| Crystal | Case | Method | Remark | Apparent activation barrier, referenced to the gas-phase reactant [eV] |
|---|---|---|---|---|
| the reaction Si2H6* → SiH3SiH2* + H* on Rh(111) precovered with 6.0 Cl per nm² | 1.01 nm² cell | RPBE//rev-vdW-DF2 | the saddle has no imaginary mode on a rigid slab; the saddle is mainly another motion than the bond's breaking | 0.40 |
| reaction Ru(EtCp)(dmpd)* → Ru(CH3C(CH)CHC(CH2)CH3)(EtCp)* + H* on Ru(0001) | dmpd: 2,4-dimethylpentadienyl | rev-vdW-DF2 | this method missed its lab check | -1.12 |
| reaction Mo(C6H6)2* → Mo(cyclo[CCHCHCHCHCH])(C6H6)* + H* on Mo(110) precovered with 11.4 H per nm² | slab cell with a surface area of 1.75 nm² | RPBE//rev-vdW-DF2 | the barrier may be too high, as the path starts above the reactants' lowest state; any barrier to entering the layer is left out | 0.81 |
| reaction AlH3(N(CH3)3)* → AlH3* + N(CH3)3* on Ir(111) precovered with 11.6 F per nm² | slab cell with a surface area of 1.03 nm² | RPBE//rev-vdW-DF2 | only an estimate, as no saddle converged | -2.93 |